| Crystal | Space group | System | Functional | Density of states within about 0.2 eV of the Fermi level [states/eV per atom] | Spin polarisation near the Fermi level [%] | Largest spin moment on one atom [μB] |
|---|---|---|---|---|---|---|
| RuCo3 | P-3m1 | (10-10) surface, 8.9 Å film | hybrid DFT (HSE06) | 0.378 | -3.59 | 2.144 |